C15 SrPd2 [Fd-3m], using the CaPd2 cell parameters / PET-MAD-S 1.6 (machine-learned potential) / Hill-averaged shear modulus G_H: 39.41 GPa / polycrystalline Young's modulus (Hill): 106.1 GPa / elastic stiffness c11: 152.5 GPa / elastic stiffness c12: 96.84 GPa / elastic stiffness c44: 49.77 GPa / Poisson's ratio (Hill): 0.347